Simulation summary

compound; space group; functional; ΔHf [eV/atom]
Cu4OI2; C2, no. 5; r2SCAN+rVV10; -0.3
HoMnPS; P3m1, no. 156; r2SCAN+rVV10; -1.5
MnPtSi2; P2_1/m, no. 11; PBEsol; -0.6
TiCrB4; P6/mmm, no. 191; r2SCAN; -0.7